LAK with a full core hole on r2SCAN geometries predicts that an O atom (neighbours Ga at 2.01 Å (which has 4 O), In at 2.17 Å (5 O), In at 2.19 Å (6 O), In at 2.22 Å (5 O); 1.63 Å from the defect) at an O vacancy (charge +2; the missing O was bonded to 4 In; nearest metals In at 2.1 Å, In at 2.2 Å, In at 2.2 Å, In at 2.2 Å and Ga at 3.4 Å) in amorphous In-Ga-O with In:Ga = 1:1 (broadening = 1 eV, energy calibrated to expt. ZnO peak) (remark: not checked against measurements; a learned potential made the glass) has an O K-edge σ<sub>abs</sub> at peak 1 of 4 of 1.21 Mb, an O K-edge absorption cross section at the 2nd of 4 peaks of 0.81 Mb, an absolute height of the 3rd of 4 oxygen K-edge absorption peaks of 0.49 Mb and an absolute height of the 4th of 4 oxygen K-edge XAS peaks of 0.36 Mb.

r2SCAN+rVV10 gives the band of the Si-O stretch of OH bonded to Si (mixed with the motion of the slab's own bonds; the lower in wavenumber of 2 such; one mode per cell) at the reacting site before the step Al-O-H* + Hf(NMe2)4 → Al-O-Hf(NMe2)3* + HNMe2 (earlier: AlMe3 monomer binds at O-H and loses Me as CH4, then H2O replaces the grafted group's Me with OH, releasing CH4 (twice)) on hydroxylated (101) face of α-cristobalite SiO<sub>2</sub> with 4.9 OH nm⁻² present as single silanols (simulation cell of 1.6 nm²) (remark: not checked against measurements) an infrared intensity I<sub>⊥</sub> (per cell, field perpendicular to the surface plane) of 18 km/mol.

HSE06 ΔSCF on r2SCAN+rVV10 geometries predicts that an F atom (bonded to As of the surface) of reacted ClF3 (split into Cl (on As), F (on As) and 2 × F (on Ga)) on bare (110) face of GaAs (surface concentration Γ = 0.74 nm⁻²) (remark: not checked against measurements; other products may be lower) has a F 1s core-level shift vs. the mean of the 3 F atoms bonded to Cl in gas-phase ClF<sub>3</sub> of -4.08 eV.

r2SCAN ΔSCF on r2SCAN+rVV10 geometries gives an S atom (bonded to H and C, and to Ti of the surface) of intact adsorbed MeSH on clean anatase-TiO<sub>2</sub>(101) slab (surface concentration Γ = 0.86 nm⁻²) (remark: not checked against measurements) a core-level S 2p3/2 binding-energy shift (relative to S bonded to H and C in gaseous MeSH) of -0.21 eV, an initial-state part of the S 2p3/2 shift (relative to S bonded to H and C in gaseous MeSH) of 1.48 eV and a final-state (screening) part of the S 2p3/2 shift (relative to S bonded to H and C in gaseous MeSH) of -1.69 eV.

LAK on r2SCAN geometries predicts that a Ga atom (neighbours O at 1.88, 1.95 and 1.98 Å; nearest metal Ga at 3.16 Å; 1.7 Å from the defect) with the most spin in its sphere at an O vacancy holding one H (charge 0; as H on metal; the missing O was bonded to 3 Ga; nearest metals Ga at 1.7 Å, Ga at 2.5 Å, Ga at 2.7 Å, Ga at 3.2 Å and Ga at 3.7 Å) in amorphous Ga<sub>2</sub>O<sub>3</sub> (a-Ga<sub>2</sub>O<sub>3</sub>) (remark: a learned potential made the glass; this form is never the stable one in HSE06) has a s contribution to the local spin moment in the PAW sphere of 0.246 electrons, a n<sub>p</sub>↑ − n<sub>p</sub>↓ within the atomic PAW sphere of 0.121 electrons and a d contribution to the atomic spin moment inside the PAW sphere of -0.002 electrons.

HSE gives S on C's site next to vanadium (V, which isn't a vacancy) on Si's site in 4H-SiC (space group P63mc) (4H polytype, charge +2, spin 1/2, on the quasi-cubic site of C and the quasi-cubic site of Si, about Cs symmetry, nucleus: V with 4 C at 1.88 to 2.33 Å, 1 S at 2.38 Å and 1 Si at 2.61 Å, part of the defect and with the most spin) (remark: transition-metal guests' couplings missed their lab check; the orbital term is left out, and may be large) a ⁵¹V HFC tensor eigenvalue with the smallest absolute value of -30.4 MHz, an intermediate-magnitude principal value of the ⁵¹V hyperfine tensor of -31.7 MHz, a largest-magnitude principal value of the ⁵¹V hyperfine tensor of -301 MHz and a core-polarization contribution to the isotropic ⁵¹V hyperfine coupling constant of -241 MHz.

r²SCAN gives a Ga atom (bonded to 5 O; 3.75 Å from the defect) at an O vacancy holding one H (charge +1; as H on metal; the missing O was bonded to 3 In and 1 Ga; nearest metals In at 2.0 Å, In at 2.1 Å, Ga at 2.1 Å, In at 2.7 Å and Ga at 3.7 Å) in amorphous In-Ga oxide (In:Ga = 3:1) (remark: such values missed their lab check; a learned potential made the glass) a ⁷¹Ga quadrupole coupling C_Q (eQV_zz/h) of 8.9 MHz and an asymmetry η<sub>Q</sub> of the quadrupole coupling tensor of 0.13.

r²SCAN gives the Si<sub>Zn</sub>–N<sub>O</sub> complex in wurtzite zinc oxide (charge +1, Cs symmetry, local vibrational mode: the 5th highest of 10) (remark: its lab check passed, but had no case like this; may lie within the host's longitudinal optical band) an isotopic shift Δν in the harmonic approximation (³⁰Si relative to ²⁸Si at the Si atom of the defect) of -0.5 cm-1.